Relaxed structures from a DFT study of an N dangling bond (backed by three Ga) near the interface of Si3N4 on the polar faces of Al0.25Ga0.75N

They can include metastable forms and reference structures, such as a clean host or a free molecule. Learned potentials proposed many of the starting structures, and made any amorphous part.

A reaction's end (Al20Ga55H21N146Si50), relaxed in r2SCAN:
292
Lattice="11.4786 0 0 -0.4415 11.4701 0 -0.3003 -0.2072 23.7841" pbc="T T T"
H 7.272 10.32 0.015
N 10.196 1.202 0.472
N 0.042 6.632 0.537
N 9.174 4.41 0.678
N 6.99 1.982 0.779
N 3.831 2.717 0.832
N 0.749 3.523 0.836
N 6.089 5.029 0.765
N 2.125 8.9 0.834
N 10.562 9.682 0.814
N 4.303 11.081 0.774
N 1.635 0.418 0.94
N 3.101 5.807 0.94
N 8.303 7.372 0.914
N 5.243 8.044 0.904
N 7.468 10.424 1.001
Ga 8.741 2.499 1.238
Ga 10.139 7.859 1.326
Al 9.249 10.969 1.307
Ga 6.536 0.279 1.419
Ga 3.358 0.895 1.433
Al 0.404 1.68 1.35
Ga 5.688 3.19 1.393
Ga 10.951 4.874 1.396
Ga 7.835 5.573 1.442
Al 4.763 6.271 1.445
Ga 1.791 7.05 1.369
Al 0.839 10.189 1.407
Ga 2.578 4.099 1.452
Ga 6.986 8.634 1.537
Ga 3.901 9.332 1.49
N 8.79 2.516 3.248
N 9.227 10.938 3.226
N 0.357 1.756 3.266
N 10.964 4.847 3.308
N 10.102 7.843 3.286
N 0.86 10.077 3.318
N 6.527 0.207 3.366
N 3.49 0.956 3.379
N 5.661 3.322 3.352
N 2.575 4.058 3.4
N 7.824 5.548 3.364
N 4.824 6.33 3.367
N 1.735 7.113 3.366
N 6.947 8.614 3.445
N 3.896 9.321 3.415
Ga 1.683 0.446 3.915
Ga 10.097 1.243 3.937
Ga 6.997 2.014 3.927
Ga 9.201 4.287 3.947
Al 3.041 5.83 3.92
Ga 10.547 9.65 3.924
Ga 3.902 2.755 3.983
Ga 0.804 3.519 3.962
Al 6.086 5.057 3.969
Ga -0.033 6.61 3.987
Ga 8.332 7.344 3.972
Al 5.216 8.079 4.009
Al 2.136 8.857 3.991
Ga 7.455 10.435 3.964
Ga 4.343 11.145 4.029
N 2.998 5.844 5.846
N 1.693 0.461 5.888
N 10.097 1.228 5.89
N 6.987 1.958 5.898
N 3.895 2.751 5.926
N 0.774 3.545 5.917
N 9.252 4.301 5.897
N 6.106 5.043 5.855
N -0.031 6.559 5.938
N 8.335 7.361 5.908
N 5.191 8.13 5.888
N 2.163 8.853 5.893
N 10.536 9.652 5.876
N 7.422 10.456 5.916
N 4.369 11.13 5.981
Al 6.547 0.214 6.527
Ga 8.761 2.5 6.509
Ga 5.669 3.259 6.53
Ga 2.569 4.052 6.52
Al 10.982 4.802 6.519
Ga 7.873 5.558 6.494
Ga 4.774 6.32 6.514
Al 1.721 7.096 6.489
Ga 10.113 7.874 6.528
Ga 6.976 8.644 6.5
Al 3.893 9.366 6.52
Ga 0.831 10.146 6.546
Ga 9.211 10.917 6.538
Ga 3.453 0.964 6.56
Ga 0.384 1.738 6.555
N 6.537 0.216 8.431
N 10.992 4.791 8.415
N 7.827 5.554 8.429
N 1.726 7.096 8.378
N 6.945 8.626 8.444
N 3.922 9.329 8.41
N 3.422 1.002 8.523
N 0.417 1.7 8.526
N 8.758 2.502 8.451
N 5.631 3.284 8.489
N 2.611 4.007 8.481
N 4.827 6.316 8.473
N 10.106 7.911 8.47
N 0.846 10.192 8.519
N 9.212 10.915 8.49
Ga 9.199 4.312 9.027
Al 6.107 5.033 9.048
Ga -0.039 6.603 9.024
Ga 8.315 7.36 9.012
Al 5.222 8.091 9.027
Ga 10.088 1.236 9.108
Ga 6.981 1.998 9.09
Al 3.898 2.757 9.101
Ga 0.841 3.517 9.131
Ga 3.021 5.815 9.088
Ga 2.154 8.858 9.11
Ga 7.428 10.408 9.081
Ga 4.309 11.134 9.063
Al 1.718 0.454 9.167
Ga 10.559 9.693 9.187
N 9.194 4.313 10.95
N 6.128 5.002 10.942
N -0.017 6.643 10.947
N 8.343 7.381 10.921
N 5.21 8.088 10.914
N 3.902 2.765 11
N 2.964 5.842 11.035
N 7.43 10.411 11.043
N 4.262 11.049 11.003
N 1.687 0.455 11.093
N 10.068 1.296 11.052
N 7.039 1.981 11.061
N 0.818 3.495 11.13
N 2.179 8.806 11.078
N 10.558 9.755 11.207
Ga 10.966 4.867 11.525
Ga 6.464 0.167 11.588
Al 8.786 2.579 11.578
Ga 5.669 3.23 11.629
Ga 7.86 5.621 11.581
Ga 4.783 6.273 11.554
Ga 10.098 7.901 11.6
Ga 6.983 8.596 11.561
Al 3.928 9.268 11.605
Ga 3.476 0.969 11.709
Al 0.352 1.707 11.653
Al 1.669 7.071 11.674
Ga 2.603 4.058 11.781
Ga 9.13 11.025 11.754
Ga 0.943 10.117 11.867
H 0.228 1.509 13.231
H 3.723 1.126 13.287
N 6.092 0.008 13.419
N 8.941 2.946 13.384
N 6.978 8.284 13.448
N 10.791 5.202 13.451
N 8.072 5.772 13.496
N 5.006 6.112 13.452
N 1.393 7.152 13.546
N 9.991 7.819 13.494
N 4.056 8.695 13.554
N 5.574 3.143 13.724
N 2.951 4.277 13.655
N 9.02 -0.003 13.801
N 1.572 9.833 13.814
H 6.547 3.393 13.938
H -0.019 4.534 13.87
Si 9.146 4.567 13.933
H 4.259 9.629 13.948
Si 8.393 7.417 14.005
Si 5.487 7.62 14.041
Si -0.215 6.842 14.114
Si 4.554 4.658 14.21
H 0.443 2.651 14.293
Si 2.381 8.345 14.314
Si 5.602 1.343 14.445
H 9.319 10.972 14.353
Si 6.955 11.184 14.483
Si 8.837 1.722 14.564
N 0.549 3.39 15.001
N 7.258 1.386 15.143
Si 2.171 3.9 15.118
Si 0.893 10.605 15.107
N 1.522 0.807 15.375
N 10.667 10.649 15.531
N 9.2 4.321 15.601
N 3.368 2.74 15.706
N 8.462 7.858 15.712
N 4.656 0.465 15.768
N 10.092 1.838 15.768
N 5.686 7.656 15.754
N 6.586 10.178 15.787
N 4.707 4.838 15.942
N -0.385 6.793 15.867
Si 10.614 3.459 16.026
N 2.804 8.047 16.005
Si -0.104 0.809 16.135
Si 3.02 1.179 16.141
H 9.039 5.115 16.208
N 1.948 5.255 16.244
Si 7.033 8.59 16.294
Si 9.803 7.586 16.748
Si 4.368 7.93 16.747
N 1.281 10.024 16.749
Si 4.537 3.347 16.837
Si 5.266 10.866 16.777
H 6.423 2.07 16.924
Si 0.498 5.753 17.003
Si 3.441 5.396 17.051
Si -0.37 10.2 17.151
N 4.242 9.577 17.385
N 11.072 4.21 17.467
Si 2.506 9.166 17.451
N 5.696 2.369 17.58
H 6.809 6.046 17.692
N 2.592 1.353 17.79
N 10.297 8.917 17.793
N -0.148 0.317 17.861
N 9.396 6.435 17.941
N 6.852 0.123 18.031
N 4.052 6.703 17.951
N 7.081 8.768 18.008
N 3.491 4.007 18.053
H 2.033 0.617 18.194
N 0.604 6.747 18.441
H 8.747 2.139 18.496
Si 7.926 5.993 18.648
Si 7.37 10.361 18.735
Si 2.667 2.735 18.791
Si 10.059 3.887 18.906
Si 5.916 1.279 19.009
N 9.64 2.206 18.978
N 8.352 4.429 19.195
Si 10.566 6.512 19.224
N 2.105 8.85 19.189
Si 10.358 0.685 19.276
N 8.976 10.672 19.361
Si 10.108 9.297 19.496
Si 6.499 8.126 19.572
Si 4.271 6.28 19.674
N 4.976 -0.059 19.81
N 1.291 3.029 19.82
Si 1.603 7.269 19.794
N 10.926 4.979 19.932
N 3.804 2.308 19.983
N 5.423 4.906 20.017
N 2.562 5.861 20.129
N 7.497 6.864 20.102
N 4.891 7.925 20.125
N 6.396 2.48 20.231
N 9.899 7.771 20.171
N 6.637 9.756 20.173
Si 7.108 4.047 20.294
N 2.139 0.321 20.364
Si 1.715 10.065 20.434
Si 1.122 4.655 20.468
N -0.03 9.89 20.453
Si 3.771 0.746 20.65
Si 4.891 3.374 20.611
Si 4.779 9.739 20.657
Si 1.123 1.598 20.907
N 10.984 0.937 20.997
H -0.391 10.704 20.968
Si 8.693 7.376 21.323
N 0.704 7.371 21.416
H 0.163 8.235 21.375
N 3.136 9.879 21.53
Si 7.258 10.097 21.772
N 8.364 0.287 22.012
N 7.346 4.324 22.034
N 0.773 4.831 22.183
N 9.545 6.032 22.216
N 8.206 8.75 22.175
H 7.559 0.834 22.343
N 4.069 0.944 22.329
N 4.506 3.651 22.268
N 5.529 10.15 22.261
Si 9.804 1.259 22.372
N 1.665 2.298 22.394
N 10.106 3.039 22.376
H 5.47 6.145 22.393
Si -0.163 6.244 22.5
Si 8.956 4.408 22.687
Si 5.763 4.754 22.795
Si 4.047 10.83 22.809
Si 3.42 2.416 22.895
Si 0.368 3.352 22.896
H 1.9 8.672 23.596
H 10.21 9.452 23.574
H 7.944 7.322 23.687
H 4.973 7.895 23.667

A reaction's end (Al20Ga55H21N146Si50), relaxed in r2SCAN:
292
Lattice="11.4786 0 0 -0.4415 11.4701 0 -0.3003 -0.2072 23.7841" pbc="T T T"
H 7.174 10.353 0.017
N 10.197 1.204 0.465
N 0.041 6.633 0.526
N 9.17 4.414 0.68
N 6.99 1.978 0.771
N 3.834 2.716 0.834
N 0.749 3.524 0.837
N 6.089 5.03 0.766
N 2.121 8.902 0.843
N 10.561 9.685 0.816
N 4.302 11.08 0.777
N 1.634 0.415 0.939
N 3.098 5.808 0.94
N 8.306 7.393 0.877
N 5.234 8.043 0.913
N 7.461 10.419 0.984
Ga 8.732 2.517 1.248
Ga 10.078 7.842 1.314
Al 9.243 10.971 1.305
Ga 6.537 0.281 1.438
Ga 3.355 0.897 1.441
Al 0.405 1.68 1.353
Ga 5.697 3.199 1.397
Ga 10.947 4.88 1.396
Ga 7.85 5.657 1.415
Al 4.762 6.271 1.449
Ga 1.784 7.051 1.373
Al 0.835 10.188 1.424
Ga 2.58 4.102 1.457
Ga 7.019 8.583 1.524
Ga 3.903 9.326 1.498
N 8.788 2.516 3.249
N 9.222 10.939 3.22
N 0.356 1.756 3.267
N 10.965 4.849 3.307
N 10.117 7.85 3.298
N 0.862 10.083 3.328
N 6.524 0.212 3.375
N 3.488 0.957 3.384
N 5.661 3.321 3.353
N 2.574 4.058 3.403
N 7.821 5.541 3.365
N 4.821 6.329 3.371
N 1.737 7.114 3.369
N 3.892 9.324 3.421
N 6.937 8.623 3.452
Ga 1.682 0.449 3.922
Ga 10.094 1.242 3.936
Ga 6.996 2.019 3.933
Ga 9.195 4.295 3.942
Al 3.042 5.832 3.923
Ga 8.331 7.345 3.942
Ga 10.545 9.648 3.925
Ga 3.903 2.757 3.985
Ga 0.801 3.522 3.961
Al 6.092 5.06 3.966
Ga -0.034 6.615 3.988
Al 5.216 8.082 4.009
Al 2.134 8.858 3.995
Ga 7.45 10.429 3.962
Ga 4.34 11.144 4.034
N 2.996 5.845 5.849
N 1.693 0.463 5.894
N 10.096 1.229 5.89
N 6.987 1.96 5.903
N 3.894 2.752 5.929
N 0.774 3.545 5.918
N 9.253 4.301 5.897
N 6.104 5.044 5.856
N -0.03 6.558 5.942
N 8.335 7.362 5.898
N 5.187 8.13 5.892
N 2.162 8.854 5.898
N 10.535 9.657 5.88
N 7.421 10.459 5.918
N 4.367 11.131 5.985
Al 6.547 0.214 6.528
Ga 8.762 2.503 6.508
Ga 5.669 3.263 6.531
Ga 2.568 4.053 6.519
Al 10.981 4.804 6.518
Ga 7.874 5.563 6.484
Ga 4.773 6.321 6.513
Al 1.719 7.096 6.49
Ga 10.109 7.874 6.52
Ga 6.978 8.642 6.491
Al 3.892 9.366 6.521
Ga 0.829 10.147 6.547
Ga 9.209 10.918 6.538
Ga 3.453 0.966 6.561
Ga 0.383 1.74 6.555
N 6.536 0.217 8.433
N 10.991 4.791 8.416
N 7.826 5.555 8.426
N 1.726 7.097 8.381
N 6.945 8.626 8.442
N 3.921 9.331 8.413
N 3.421 1.003 8.526
N 0.417 1.701 8.529
N 8.757 2.503 8.453
N 5.63 3.285 8.491
N 2.611 4.008 8.483
N 4.827 6.316 8.475
N 10.106 7.912 8.467
N 0.846 10.194 8.523
N 9.211 10.917 8.492
Ga 9.198 4.314 9.023
Al 6.108 5.034 9.044
Ga -0.04 6.605 9.021
Ga 8.314 7.361 9.007
Al 5.223 8.091 9.024
Ga 10.087 1.237 9.106
Ga 6.981 1.999 9.088
Al 3.898 2.758 9.1
Ga 0.841 3.518 9.129
Ga 3.021 5.816 9.086
Ga 2.153 8.859 9.109
Ga 7.427 10.407 9.077
Ga 4.309 11.136 9.061
Al 1.718 0.456 9.167
Ga 10.558 9.693 9.182
N 9.193 4.314 10.949
N 6.128 5.003 10.94
N -0.018 6.644 10.947
N 8.343 7.382 10.919
N 5.211 8.088 10.914
N 3.902 2.766 11.002
N 2.964 5.843 11.036
N 7.431 10.411 11.042
N 4.262 11.05 11.004
N 1.689 0.457 11.097
N 10.069 1.297 11.053
N 7.039 1.98 11.062
N 0.817 3.497 11.132
N 2.179 8.807 11.079
N 10.558 9.756 11.206
Ga 10.966 4.869 11.52
Ga 6.465 0.166 11.585
Al 8.785 2.58 11.575
Ga 5.67 3.231 11.624
Ga 7.86 5.622 11.576
Ga 4.783 6.274 11.551
Ga 10.097 7.902 11.597
Ga 6.983 8.597 11.558
Al 3.928 9.268 11.601
Ga 3.479 0.971 11.707
Al 0.351 1.709 11.653
Al 1.669 7.072 11.672
Ga 9.13 11.026 11.747
Ga 2.603 4.059 11.778
Ga 0.942 10.118 11.862
H 0.226 1.515 13.232
H 3.747 1.133 13.29
N 6.092 0.001 13.418
N 8.939 2.946 13.384
N 10.791 5.203 13.45
N 6.977 8.285 13.449
N 8.072 5.772 13.495
N 5.005 6.111 13.451
N 1.392 7.151 13.547
N 9.99 7.82 13.494
N 4.055 8.693 13.555
N 5.574 3.143 13.722
N 2.951 4.276 13.656
N 9.019 -0.002 13.801
N 1.572 9.832 13.814
H 6.547 3.392 13.939
H -0.018 4.537 13.866
Si 9.145 4.567 13.929
H 4.259 9.629 13.946
Si 8.393 7.416 14.001
Si 5.486 7.62 14.038
Si -0.216 6.843 14.111
Si 4.555 4.656 14.206
H 0.441 2.653 14.288
Si 2.38 8.344 14.312
H 9.319 10.973 14.349
Si 5.594 1.339 14.435
Si 6.954 11.184 14.481
Si 8.833 1.721 14.562
N 0.549 3.388 15.001
N 7.252 1.384 15.14
Si 2.171 3.899 15.116
Si 0.891 10.604 15.106
N 1.52 0.805 15.374
N 10.665 10.647 15.532
N 9.199 4.323 15.599
N 3.367 2.737 15.706
N 8.461 7.857 15.713
N 4.653 0.46 15.767
N 10.089 1.837 15.769
N 5.685 7.655 15.753
N 6.588 10.179 15.79
N 4.708 4.835 15.941
N -0.386 6.794 15.867
Si 10.613 3.459 16.022
N 2.803 8.047 16.006
Si -0.106 0.81 16.131
Si 3.019 1.176 16.139
H 9.045 5.121 16.2
N 1.948 5.255 16.245
Si 7.031 8.589 16.29
Si 9.803 7.585 16.745
Si 4.367 7.928 16.744
Si 4.538 3.344 16.834
N 1.28 10.024 16.75
Si 5.264 10.864 16.774
H 6.422 2.062 16.92
Si 3.443 5.393 17.049
Si 0.498 5.755 17.001
Si -0.369 10.2 17.15
Si 2.506 9.166 17.449
N 4.243 9.575 17.386
N 11.071 4.211 17.464
N 5.696 2.364 17.578
H 6.807 6.04 17.677
N 2.589 1.349 17.787
N 10.296 8.918 17.795
N -0.151 0.315 17.861
N 9.396 6.44 17.946
N 6.851 0.118 18.038
N 4.056 6.701 17.95
N 7.082 8.767 18.009
N 3.493 4.004 18.051
H 2.026 0.614 18.189
N 0.602 6.755 18.439
H 8.757 2.137 18.486
Si 7.923 5.978 18.632
Si 7.377 10.361 18.732
Si 2.672 2.73 18.787
Si 10.064 3.887 18.903
Si 5.909 1.279 19.009
N 9.643 2.206 18.98
N 8.354 4.425 19.193
Si 10.568 6.516 19.227
N 2.109 8.85 19.191
Si 10.365 0.689 19.28
N 8.98 10.673 19.376
Si 10.113 9.3 19.491
Si 6.497 8.125 19.564
Si 4.272 6.269 19.67
N 4.977 -0.078 19.814
N 1.302 3.025 19.823
Si 1.606 7.267 19.791
N 10.933 4.979 19.925
N 3.825 2.293 19.963
N 5.425 4.899 20.008
N 2.564 5.859 20.123
N 7.485 6.849 20.092
N 4.893 7.928 20.123
N 6.402 2.471 20.232
N 9.879 7.78 20.178
N 6.67 9.742 20.183
Si 7.113 4.037 20.297
N 2.14 0.316 20.365
Si 1.714 10.062 20.436
Si 1.126 4.651 20.467
N -0.032 9.885 20.458
Si 3.774 0.74 20.648
Si 4.895 3.369 20.612
Si 4.756 9.725 20.656
Si 1.128 1.596 20.912
N 10.986 0.934 21.001
H -0.389 10.708 20.962
Si 8.691 7.284 21.296
N 0.7 7.365 21.403
H 0.164 8.232 21.369
N 3.129 9.87 21.538
Si 7.204 10.162 21.768
N 8.357 0.297 22.026
N 7.346 4.324 22.03
N 0.779 4.827 22.177
N 9.556 6.013 22.192
N 8.146 8.715 22.179
N 4.067 0.943 22.326
N 4.506 3.648 22.264
N 5.515 10.157 22.256
H 7.574 0.841 22.419
Si 9.816 1.268 22.388
N 1.668 2.297 22.395
N 10.108 3.041 22.373
H 5.46 6.139 22.38
Si -0.153 6.24 22.506
Si 8.95 4.401 22.701
Si 5.762 4.758 22.805
Si 4.028 10.833 22.82
Si 3.423 2.417 22.902
Si 0.372 3.353 22.901
H 8.09 8.389 23.156
H 1.896 8.678 23.606
H 10.292 9.479 23.577
H 4.965 7.877 23.676

A reaction's end (Al20Ga55H21N146Si50), relaxed in HSE06:
292
Lattice="11.4786 0 0 -0.4415 11.4701 0 -0.3003 -0.2072 23.7841" pbc="T T T"
H 7.296 10.317 0.018
N 10.198 1.203 0.472
N 0.04 6.633 0.531
N 9.174 4.41 0.675
N 6.992 1.981 0.799
N 3.832 2.716 0.829
N 0.751 3.524 0.833
N 6.09 5.028 0.762
N 2.124 8.902 0.844
N 10.563 9.683 0.826
N 4.305 11.077 0.768
N 8.306 7.374 0.917
N 5.245 8.043 0.913
N 1.637 0.417 0.955
N 3.1 5.808 0.961
N 7.472 10.422 1.005
Ga 8.744 2.499 1.241
Ga 10.141 7.859 1.332
Al 9.252 10.971 1.317
Ga 6.538 0.275 1.421
Ga 3.363 0.895 1.433
Al 0.406 1.68 1.354
Ga 5.688 3.192 1.394
Ga 10.952 4.874 1.391
Ga 7.834 5.575 1.439
Ga 1.788 7.052 1.372
Al 0.839 10.191 1.422
Ga 2.579 4.096 1.455
Al 4.764 6.269 1.452
Ga 6.989 8.632 1.543
Ga 3.901 9.331 1.493
N 9.228 10.938 3.234
N 0.358 1.757 3.27
N 8.792 2.516 3.25
N 10.964 4.848 3.305
N 10.102 7.842 3.292
N 0.861 10.077 3.329
N 6.527 0.205 3.369
N 3.494 0.956 3.38
N 5.662 3.322 3.354
N 2.575 4.055 3.402
N 7.826 5.548 3.363
N 4.827 6.329 3.373
N 1.733 7.113 3.369
N 3.898 9.322 3.419
N 6.949 8.614 3.451
Ga 1.687 0.448 3.914
Ga 10.098 1.243 3.939
Ga 6.998 2.014 3.925
Ga 9.203 4.287 3.948
Al 3.041 5.83 3.917
Ga 10.547 9.648 3.93
Ga 3.904 2.756 3.986
Ga 0.803 3.522 3.962
Al 6.089 5.056 3.972
Ga -0.033 6.608 3.99
Ga 8.331 7.342 3.976
Al 5.216 8.079 4.013
Al 2.139 8.854 3.996
Ga 7.454 10.435 3.968
Ga 4.345 11.144 4.033
N 2.999 5.843 5.845
N 1.694 0.461 5.888
N 10.097 1.227 5.892
N 6.988 1.958 5.898
N 3.895 2.75 5.928
N 0.775 3.544 5.917
N 9.252 4.3 5.898
N 6.107 5.042 5.857
N -0.031 6.558 5.94
N 8.335 7.36 5.912
N 5.193 8.129 5.892
N 2.164 8.852 5.897
N 10.535 9.651 5.881
N 7.423 10.455 5.92
N 4.369 11.129 5.983
Al 6.548 0.213 6.529
Ga 8.762 2.498 6.51
Ga 5.669 3.258 6.53
Ga 2.569 4.051 6.519
Al 10.983 4.801 6.521
Ga 7.874 5.557 6.495
Ga 4.774 6.319 6.513
Al 1.722 7.093 6.488
Ga 10.113 7.873 6.532
Ga 6.976 8.644 6.503
Al 3.895 9.364 6.521
Ga 0.832 10.146 6.545
Ga 9.211 10.916 6.541
Ga 3.453 0.964 6.561
Ga 0.385 1.737 6.554
N 6.537 0.215 8.434
N 10.992 4.789 8.417
N 7.827 5.552 8.431
N 1.726 7.094 8.379
N 6.946 8.625 8.447
N 3.923 9.327 8.412
N 3.423 0.999 8.523
N 0.417 1.699 8.525
N 8.758 2.501 8.452
N 5.632 3.282 8.488
N 2.611 4.006 8.479
N 4.827 6.314 8.472
N 10.106 7.909 8.473
N 0.846 10.189 8.518
N 9.211 10.913 8.493
Ga 9.199 4.309 9.027
Al 6.106 5.031 9.049
Ga -0.039 6.601 9.023
Ga 8.313 7.358 9.014
Al 5.223 8.088 9.027
Ga 10.088 1.234 9.106
Ga 6.981 1.998 9.089
Al 3.898 2.757 9.1
Ga 0.843 3.514 9.128
Ga 3.022 5.813 9.088
Ga 2.154 8.856 9.107
Ga 7.427 10.407 9.083
Ga 4.311 11.132 9.062
Al 1.717 0.452 9.164
Ga 10.559 9.692 9.188
N 6.127 4.998 10.943
N -0.019 6.64 10.947
N 8.342 7.379 10.923
N 5.211 8.083 10.915
N 10.068 1.294 11.049
N 3.902 2.763 11
N 9.195 4.311 10.95
N 2.964 5.84 11.035
N 7.43 10.409 11.047
N 4.265 11.045 11.002
N 1.686 0.45 11.087
N 7.037 1.979 11.06
N 0.819 3.495 11.125
N 2.177 8.805 11.075
N 10.556 9.752 11.208
Ga 10.968 4.863 11.524
Ga 6.464 0.166 11.591
Al 0.353 1.707 11.643
Al 8.786 2.577 11.575
Ga 5.668 3.227 11.626
Ga 7.86 5.617 11.58
Ga 4.782 6.269 11.556
Ga 10.097 7.897 11.601
Ga 6.982 8.593 11.563
Al 3.925 9.262 11.598
Ga 3.475 0.964 11.701
Al 1.668 7.07 11.674
Ga 2.604 4.056 11.78
Ga 9.13 11.025 11.752
Ga 0.942 10.115 11.863
H 0.237 1.506 13.222
H 3.708 1.119 13.284
N 6.096 0.024 13.425
N 8.942 2.944 13.381
N 6.974 8.273 13.45
N 10.795 5.197 13.451
N 8.075 5.765 13.494
N 5.008 6.101 13.453
N 1.386 7.155 13.546
N 9.985 7.81 13.494
N 4.052 8.685 13.552
N 5.57 3.138 13.731
N 2.947 4.278 13.657
N 9.019 0.004 13.806
N 1.569 9.831 13.813
H 6.54 3.392 13.944
H -0.019 4.533 13.875
Si 9.152 4.564 13.927
H 4.259 9.618 13.943
Si 8.39 7.407 14.005
Si 5.484 7.611 14.04
Si -0.22 6.838 14.113
Si 4.548 4.651 14.214
H 0.451 2.65 14.305
Si 2.378 8.346 14.312
H 9.317 10.982 14.358
Si 5.61 1.354 14.454
Si 6.955 11.195 14.488
Si 8.842 1.726 14.566
N 0.554 3.39 15.008
Si 2.173 3.907 15.124
Si 0.897 10.605 15.109
N 7.263 1.391 15.15
N 1.528 0.807 15.379
N 10.673 10.655 15.529
N 9.204 4.316 15.594
N 3.368 2.746 15.706
N 8.458 7.854 15.712
N 4.66 0.478 15.769
N 10.101 1.84 15.765
N 5.683 7.657 15.751
N 6.585 10.182 15.787
N 4.697 4.84 15.946
N -0.392 6.789 15.864
Si 10.617 3.461 16.024
N 2.803 8.049 16.004
Si -0.096 0.811 16.134
Si 3.025 1.185 16.142
H 9.039 5.106 16.202
N 1.941 5.256 16.252
Si 7.029 8.592 16.288
Si 9.8 7.583 16.746
Si 4.368 7.934 16.744
N 1.28 10.023 16.746
Si 4.53 3.35 16.841
Si 5.266 10.871 16.775
H 6.41 2.06 16.925
Si 0.486 5.753 17.004
Si 3.434 5.4 17.054
Si -0.37 10.201 17.148
Si 2.505 9.164 17.444
N 4.237 9.581 17.374
N 11.064 4.217 17.466
N 5.685 2.365 17.579
H 6.808 6.055 17.696
N 2.589 1.362 17.787
N 10.294 8.917 17.786
N -0.147 0.317 17.858
N 9.399 6.434 17.942
N 4.048 6.709 17.949
N 6.839 0.126 18.031
N 7.076 8.774 18.003
N 3.492 4.012 18.059
H 2.025 0.628 18.187
N 0.6 6.751 18.437
H 8.743 2.148 18.523
Si 7.928 5.998 18.65
Si 7.363 10.366 18.728
Si 2.672 2.736 18.795
Si 10.06 3.896 18.904
Si 5.9 1.286 19.008
N 9.649 2.214 18.976
N 8.354 4.435 19.199
Si 10.566 6.518 19.226
N 2.107 8.849 19.182
Si 10.362 0.689 19.274
N 8.973 10.677 19.35
Si 10.104 9.302 19.485
Si 6.498 8.13 19.566
Si 4.269 6.284 19.669
N 4.978 -0.06 19.809
N 1.3 3.035 19.825
Si 1.599 7.269 19.784
N 10.931 4.984 19.931
N 3.814 2.299 19.977
N 5.42 4.912 20.027
N 2.56 5.866 20.124
N 7.495 6.866 20.099
N 4.891 7.931 20.117
N 6.395 2.49 20.223
N 9.893 7.779 20.168
N 6.637 9.758 20.168
Si 7.102 4.06 20.293
N 2.136 0.323 20.357
N -0.029 9.894 20.434
Si 1.716 10.067 20.42
Si 1.124 4.663 20.466
Si 4.892 3.373 20.61
Si 4.781 9.746 20.649
Si 3.769 0.736 20.652
Si 1.127 1.604 20.904
N 10.987 0.939 20.996
H -0.386 10.705 20.951
Si 8.688 7.378 21.318
H 0.146 8.224 21.345
N 0.693 7.365 21.396
N 3.139 9.893 21.515
Si 7.26 10.094 21.765
N 8.373 0.278 22.018
N 7.345 4.327 22.032
N 0.771 4.831 22.18
N 9.542 6.032 22.21
N 8.196 8.744 22.175
H 7.568 0.827 22.335
N 4.065 0.943 22.33
N 4.506 3.646 22.266
N 5.529 10.153 22.251
Si 9.81 1.256 22.375
N 1.665 2.299 22.393
N 10.106 3.036 22.381
H 5.459 6.14 22.391
Si -0.17 6.241 22.49
Si 8.956 4.407 22.686
Si 5.76 4.751 22.791
Si 4.05 10.831 22.802
Si 3.419 2.414 22.892
Si 0.366 3.351 22.894
H 1.892 8.683 23.608
H 10.215 9.459 23.588
H 7.953 7.33 23.692
H 4.975 7.887 23.678
